| formula | system | method | result |
|---|---|---|---|
| gaseous CdBr2 | - | PBE0-D3(BJ) | central-atom-to-ligand Cd-Br distance 2.394 Å; intrinsic atomic orbital charge on the central Cd 1.25 e; net Bader charge on the Cd center 0.95 e |
| gaseous CdBr⁻ | singlet, anion of: cadmium monobromide | ωB97X-D3(BJ) | cadmium–bromine distance 2.844 Å |
| gaseous CdBr | name: cadmium monobromide | ωB97X-D3(BJ) | cadmium–bromine distance 2.482 Å |